## In-doped Σ13 (31-40)[0001] symmetric tilt grain boundary in hcp Ru, one impurity atom per 0.83 nm²
DFT-PBEsol results
remark: the same calculation in r2SCAN missed its lab check
segregation energy from a substitutional site in bulk Ru (negative if bound) (most stable site): -1.41 eV

## interfacial Sn in the Ru(0001)/Ti-TiN(111) coincidence interface (Ti-terminated TiN), A = 1.01 nm² per solute, coincidence lattice of 16:13 surface meshes, azimuthal rotation 13.9°, TiN strained by 0.3% and 0.3%
DFT-PBEsol results
remark: not checked against measurements; an idealized interface, with no sites tried inside the TiN
segregation energy from a substitutional site in bulk Ru (negative if bound) (most stable site): -0.87 eV

## Ag-segregated Ru(0001)/α-quartz SiO2(0001) coincidence interface, O-terminated, A = 0.82 nm² per solute, coincidence lattice of 13:4 surface meshes, azimuthal rotation 13.9°, SiO2 strained by -0.9% and -0.9%
RPBE results
remark: not checked against measurements; an idealized interface, with no sites tried inside the SiO2
segregation energy from a substitutional site in bulk Ru (negative if bound) (most stable site): -1.49 eV

## Al solute at the coincidence interface between Ru(0001) and Ti(0001), substitutional solute on the most compressed Ru site, one solute atom per 1.01 nm² of interface, 16:13 surface-cell coincidence, in-plane rotation of 13.9°, in-plane strains of 2.2% and 2.2% in Ti
DFT (r2SCAN) results
remark: not checked against measurements; an idealized interface, with no sites tried inside the Ti
segregation energy from a substitutional site in bulk Ru (negative if bound): -0.15 eV